DFT results

Task: estimate the hybrid DFT (HSE06) result for Pd6In3Tl2Ga (Cmmm).
Answer: volume 18 Å³ per atom